Calculations on Suzuki phase CdNa6Cl8 with DFT-r2SCAN yield a net magnetic moment μ of 0.00 Bohr magnetons per atom. Calculations on GaIn2Ba8 (P-1) with DFT-r2SCAN yield a net magnetic moment μ of 0.09 Bohr magnetons per atom. Calculations on Ag2InGaSe4 (I-4) with DFT-r2SCAN yield a net magnetic moment μ of 0.00 Bohr magnetons per atom. With DFT-r2SCAN, we obtain for Ni2Ca5P (I4/mcm) a net magnetic moment μ of 0.00 Bohr magnetons per atom. Calculations on Zr3LiTe6 (P-3m1) with r2SCAN+rVV10 yield a net magnetic moment μ of 0.00 Bohr magnetons per atom. With r2SCAN+rVV10, we obtain for Bi2CaTe4 (R-3m) a net magnetic moment μ of 0.00 Bohr magnetons per atom. With DFT-r2SCAN, we obtain for TaRu2Be (Fm-3m) a net magnetic moment μ of 0.00 Bohr magnetons per atom. With DFT-r2SCAN, we obtain for Mg2SiO4 (Fd-3m) a net magnetic moment μ of 0.00 Bohr magnetons per atom.